Calculated properties

ZrTi3O8 (space group P-4m2) by optB88-vdW -> theoretical E_g 2.06 eV